YRu6As4 (P-6m2), neutral native yttrium interstitial (Y(i)), calculated in a cell of 33 atoms by HSEsol → N(E) within ~0.4 eV of E_F 0.318 states/eV per atom
TaNbMoAl9 (Cm) by DFT-PBEsol → N(E) within ~0.4 eV of E_F 0.273 states/eV per atom, spin polarization ratio near the Fermi energy 10.20 %, largest atomic spin magnetic moment 0.328 Bohr magnetons
Ti6V7 (R-3m), neutral vacancy on the titanium sublattice (v(Ti)) (14-fold site), calculated in a cell of 52 atoms by vdW-DF3-opt1 → N(E) within ~0.4 eV of E_F 1.774 states/eV per atom
SrIrZnO5 (C2/c), zinc-site copper (Cu(Zn)), 1 in every 4 substituted by BEEF-vdW → N(E) within ~0.4 eV of E_F 0.540 states/eV per atom, spin polarization ratio near the Fermi energy 2.73 %, net μ_spin per cell 7.573 Bohr magnetons, largest atomic spin magnetic moment 0.950 Bohr magnetons